Simulation summary

crystal & symmetry & case & theory & remark & electron effective mass [m_e] & experiment \\
\hline
wurtzite zinc(II) selenide & P6$_3$mc & +3% uniaxial strain parallel to [11$\bar{2}$0] & HSE06 & - & 0.13 & unstrained ZnSe (F-43m): electron mass = 0.14 m_e (298 K) \\
CdK$_2$SiSe$_4$ & I$\bar{4}$2m & - & GGA-PBEsol & - & 0.22 & - \\
SnPb$_3$MgTe$_5$ & R$\bar{3}$m & R3m ordering, 14% unlike pairs & r²SCAN & - & 0.20 & - \\
C7H6ClN3O4S2 & P1 & +0.5% biaxial strain in the (001) plane & HSE06+D3 & doubtful & 4.70 & - \\
Si2H2Cl4 & P21/c & +1.5% uniaxial strain along [001] & rVV10 & doubtful & 1.86 & - \\
CsBH$_2$F$_2$ & P$\bar{4}$m2 & Pmm2 ordering, 67% unlike pairs & r²SCAN & - & 0.85 & - \\
silicon carbide (SiC) & P3m1 & - & r²SCAN & - & 0.35 & SiC (α, wurtzite, P63mc): electron mass = 0.6 m_e \\
C$_4$H$_{20}$B$_4$I$_2$N$_2$O$_6$ & P$\bar{1}$ & at p = 3 GPa & HSE06+D3(BJ) & doubtful & 7.27 & - \\